Computed values

[MACE-MPA-0 (machine-learned potential)] magnesium orthosilicate (Mg2SiO4) (space group Cmc2_1, No. 36), Na substituting for Si (Na_Si), substituted fraction x = 1/6: substitution energy = 7.86 eV
[optPBE-vdW] AgCuPS4 (space group I-4, No. 82), Ge substituting for P (Ge_P), substituted fraction x = 1/5 (remark: doubtful: it includes the strain energy of another functional's geometry): substitution energy = 0.51 eV